{"compound": "pristine C54 TiSi₂(001)", "system": "surface Si atom (bonded to Si and 4 Ti, and to Hf of the adsorbate; 0.2 Å above the adsorbate-free surface's top heavy atom) beside intact adsorbed HfCp(NMe2)3, surface coverage 0.64 nm⁻²", "method": "r2SCAN+rVV10", "remark": "the thin slab distorts; the surface is metastable, as it has a lower form; partly dissociated, with a bond stretched by over 18%", "bond length Si-Si [Å]": 2.60, "shortest bond length Si-Ti [Å]": 2.63, "longest bond length Si-Ti [Å]": 2.83, "bond length Si-Hf (to the adsorbate) [Å]": 2.95}